With r²SCAN+rVV10, we obtain for Cu2ZnSnTe2Se2 (Fmm2, orthorhombic) a net magnetization of 0.00 μB per atom.
Calculations on Ta4Ga2N (Pbam) with r2SCAN yield a net magnetization of 0.00 μB per atom.
With r²SCAN+rVV10, we obtain for Sb4AsTe7 (P-3m1, trigonal) a net magnetization of 0.00 μB per atom.
Calculations on ErPd3S4 (Pm-3n, cubic) with r2SCAN (remark: 4f moments left out) yield a net magnetization of 0.00 μB per atom.
With r²SCAN+rVV10, we obtain for Sr5GeSb2 (Pnma, orthorhombic) a net magnetization of 0.00 μB per atom.
Calculations on K4MnF6 (R-3c, rhombohedral) with r²SCAN+U (remark: the magnetic order is undecided) yield a net magnetization of 0.45 μB per atom.
Calculations on ZnN2H4Te (P1) with r²SCAN+rVV10 yield a net magnetization of 0.00 μB per atom.
With r²SCAN+rVV10, we obtain for FeTaSe3 (P21/m, monoclinic) a net magnetization of 0.00 μB per atom.
Calculations on Pd5InAs (P4/mmm) with r2SCAN yield a net magnetization of 0.00 μB per atom.
With r²SCAN+rVV10, we obtain for Ba9Ge4O (I4/m) a net magnetization of 0.00 μB per atom.
Calculations on Ni2VTe3 (P63/mmc) with r²SCAN+rVV10 yield a net magnetization of 0.00 μB per atom.
With r²SCAN+rVV10, we obtain for InSi3Bi (P21/m, monoclinic) a net magnetization of 0.00 μB per atom.
Calculations on Mg4Al3Cr4SbS16 (P2/m, monoclinic) with HSE06 yield a net magnetization of 0.00 μB per atom.
With r²SCAN+rVV10, we obtain for CdZnGe2As4 (I-4) a net magnetization of 0.00 μB per atom.
With r²SCAN+U, we obtain for GdMn3V4O12 (Im-3, cubic) a net magnetization of 1.35 μB per atom.
With r²SCAN+rVV10, we obtain for alpha-Bi2Se3 a net magnetization of 0.00 μB per atom.